Formula	Case	Theory	Remark	Result
low-cristobalite SiO2(101) (single-silanol coverage: 4.9 nm⁻²)	band of the bend of OH bonded to Si (mixed with the Si-O stretch of OH bonded to Si; motion of the slab's own bonds; one mode per cell) at the reacting site after the step O-Hf(C5H5)(NMe2)2* → O-HfH(C5H5)(NMe2)* + MeN=CH2 (earlier: HfCp(NMe2)3 binds at O-H and loses NMe2 as HNMe2), 1.6 nm² per periodic cell	DFT-PBEsol	not checked against measurements; the product may have lower forms; rough, from few k-points	in-plane IR intensity per cell (x + y) 58 km/mol
Ge(100)-(2×1) with 0.5 ML OH and 0.5 ML H (one of each on every dimer, OH all on one side of the row)	band of the antisymmetric Si-C stretch of CH3 bonded to Si (mixed with the rock of CH3 bonded to Si; one mode per cell) at the reacting site after the step O-H* + SiMe3(NMe2) → O-SiMe3* + HNMe2, 1.3 nm² per periodic cell	r²SCAN+rVV10	not checked against measurements; the product may have lower forms	I_IR per cell (E ⊥ surface) 0.4 km/mol
amorphous InGaZnO4 with a surface OH density of 6.9 nm⁻²	band of the antisymmetric deformation of CH3 bonded to C (6 modes per cell) at the reacting site before the step O-SiH2(NHtBu)* + H2O → O-SiH2(OH)* + tBuNH2 (earlier: SiH2(NHtBu)2 binds at O-H and loses NHtBu as tBuNH2), 1.2 nm² per periodic cell	DFT-PBEsol	not checked against measurements; one small patch, and a learned potential made the glass; rough, from few k-points	in-plane IR intensity per cell (x + y) 14 km/mol
β-Si3N4(10-10) with 4.5 NH2 and 4.5 NH per nm²	band of the Si-N stretch of NH2 bonded to Si (mixed with the antisymmetric Si-N stretch of NH bonded to two Si; 4 modes per cell) at the reacting site before the step N-H* + Hf(NMe2)4 → N-Hf(NMe2)3* + HNMe2, 1.3 nm² cell	rev-vdW-DF2	not checked against measurements	I_IR per cell (E ⊥ surface) 120 km/mol
hydroxylated (0001) surface of α-Al2O3 at a bridging OH coverage of 15.3 nm⁻²	band of the O-H stretch of OH bonded to two Al (one mode per cell) at the reacting site before the step O-SiMe3* + Al2Me6 → O-Al2Me5* + SiMe4 (earlier: SiMe3(NMe2) binds at O-H and loses NMe2 as HNMe2), 1.4 nm² per periodic cell	DFT-PBEsol	not checked against measurements	I_IR per cell (E ⊥ surface) 11 km/mol
bare Ir(111) surface	band of the wag of SiH2 bonded to three Ir (mixed with the in-plane vibration of H bonded to three Ir; one mode per cell) at the reacting site before the step SiH3* → SiH2* + H* (earlier: SiH4 dissociates at its bond to H), 1.0 nm² per periodic cell	r²SCAN+rVV10	not checked against measurements; one H had left the Si atom beforehand, which the equation doesn't show	I_IR per cell (E ⊥ surface) 1.8 km/mol
bare W(110)	band of the C-O stretch of CO bonded to Mo (the highest in wavenumber of 3 such; one mode per cell) at the reacting site after the step Mo(CO)6 → Mo(CO)5* + CO*, 1.1 nm² cell	DFT-PBEsol	not checked against measurements; the product may have lower forms	I_IR per cell (E ⊥ surface) 610 km/mol
Si(110) covered with hydrogen except at the reacting site	band of the Ge-H stretch of GeH bonded to Ge and two Si (one mode per cell) at the reacting site after the step AsH3(g) → AsH2* + H* (at two bonded surface atoms (bare Ge and bare Ge)), 1.3 nm² per periodic cell	DFT-PBEsol	not checked against measurements; the product may have lower forms	I_IR per cell (E ⊥ surface) 8.8 km/mol
bare Ru(0001)	band of the symmetric Ti-Cl stretch of Cl bonded to Ru and Ti (mixed with the Ti-Cl stretch of Cl bonded to two Ru and Ti; Ru-Ti stretch of Ti bonded to three Cl and Ru; one mode per cell) at the reacting site after the step TiCl4 → TiCl3* + Cl*, 1.0 nm² cell	DFT-PBEsol	not checked against measurements; the product may have lower forms	I_IR per cell (E ⊥ surface) 5.9 km/mol
zinc-blende ZnS(110) with 1 ML of H2S (one per surface Zn), one-third dissociated into SH and H	band of the wag of SH2 bonded to Zn (mixed with the rock of SH2 bonded to Zn; the lower in wavenumber of 2 such; 2 modes per cell) at the reacting site before the step S-H* + HfCl4 → S-HfCl3* + HCl, 1.2 nm² per periodic cell	r²SCAN+rVV10	not checked against measurements	I_IR per cell (E ⊥ surface) 7.5 km/mol
hydroxyl-covered (0001) facet of hexagonal-phase La2O3 (10.0 OH/nm²)	band of the bend of OH bonded to three La (the highest in wavenumber of 3 such; one mode per cell) at the reacting site before the step O-HfCl3* + H2O → O-HfCl2(OH)* + HCl (earlier: HfCl4 binds at O-H and loses Cl as HCl), 1.2 nm² per periodic cell	DFT-PBEsol	not checked against measurements; one of several forms of this termination; rough, from few k-points	in-plane IR intensity per cell (x + y) 200 km/mol
bare Mo(110) surface	band of the antisymmetric C-H stretch of CH3 bonded to three Mo (the higher in wavenumber of 2 such; one mode per cell) at the reacting site after the step AlMe3 → AlMe2* + Me*, 1.1 nm² per periodic cell	DFT-PBEsol	not checked against measurements; the product may have lower forms	I_IR per cell (E ⊥ surface) 0.3 km/mol
hydroxylated monoclinic HfO2(-111) slab carrying 2.3 bridging and 2.3 terminal OH groups per square nanometer	band of the bend of CH bonded to two C and Ru (mixed with the C-C stretch of CH bonded to two C and Ru; the 4th highest in wavenumber of 6 such; 2 modes per cell) at the reacting site after the step O-H* + RuCp2 → O-Ru(C5H5)* + CpH, 1.3 nm² per periodic cell	rev-vdW-DF2	not checked against measurements; the product may have lower forms	I_IR per cell (E ⊥ surface) 0.8 km/mol
(OH + H)/AlN(10-10) at full coverage (one OH atop each surface Al, one H atop each surface N)	band of the O-H stretch of hydrogen-bonded OH bonded to Al (one mode per cell) at the reacting site after the step O-H* + SiMe3(NMe2) → O-SiMe3* + HNMe2, 0.9 nm² per periodic cell	rev-vdW-DF2	not checked against measurements; the product may have lower forms	I_IR per cell (E ⊥ surface) 4.1 km/mol
bare Co(0001) surface	band of the bend of CH bonded to two C (the 2nd highest in wavenumber of 3 such; one mode per cell) at the reacting site after the step aniline → NHPh* + H* (aniline dissociates at a bond to H), 0.8 nm² per periodic cell	DFT-PBEsol	not checked against measurements; the product may have lower forms	I_IR per cell (E ⊥ surface) 0.1 km/mol
hydroxylated bixbyite-type Y2O3(111) (3.1 bridging OH nm⁻²)	band of the antisymmetric Mo-O stretch of O bonded to Mo and Y (2 modes per cell) at the reacting site after the step O-H* + MoO2Cl2 → O-MoO2Cl* + HCl, 1.9 nm² per periodic cell	DFT-PBEsol	not checked against measurements; the product may have lower forms	I_IR per cell (E ⊥ surface) 5.7 km/mol